Calculated properties

- rock-salt strontium sulfide: LAK (remark: without LO-TO splitting) highest zone-center phonon 185 cm-1 [experiment: zone-centre TO phonon = 194 cm⁻¹ (NaCl type)]
- GaY3N4 (P3m1, No. 156): HSE06 hybrid DFT theoretical band gap 1.73 eV
- Ni2GaAl2 (P3m1, No. 156), under +3% shear between [11-20] and [0001]: PBEsol+SOC density of states within about 0.2 eV of the Fermi level 0.270 states/eV per atom
- L12 LuAl3 (Pm-3m, No. 221): DFT (PBE) Poisson's ratio (Hill average) 0.193, longitudinal speed of sound in a polycrystal 5.313 km/s, transverse speed of sound in a polycrystal 3.278 km/s, elastic Debye temperature 406.4 K